Calculated properties

Calculations on Ir2NiCu5 (C2/m, no. 12) with PBEsol yield a formation energy per atom of 0.15 eV per atom.

With PBEsol, we obtain for Cu2NBr (P-6m2, no. 187) a formation energy per atom of 0.61 eV per atom.

With mBEEF, we obtain for TaZr2TiN2 (Amm2) a formation energy per atom of -1.20 eV per atom.

Calculations on TaWNb2Si4P4 (I4mm) with vdW-DF2 yield a formation energy per atom of -0.28 eV per atom.

With r2SCAN+rVV10+SOC, we obtain for PbGeBr4 (C2, no. 5) a formation energy per atom of -0.94 eV per atom.

Calculations on Na3Ag3As2 (R-3m) with SCAN (remark: doubtful: it includes the strain energy of another functional's geometry) yield a formation energy per atom of -0.35 eV per atom.

With r2SCAN+D3(BJ)-ATM, we obtain for SrIn (Cmcm, no. 63) a formation energy per atom of -0.57 eV per atom.

Calculations on RuMn (P4/mmm) with HSE06 (remark: doubtful: it relaxed to a cell whose proportions differ from the given one's by over 8%) yield a formation energy per atom of 0.08 eV per atom.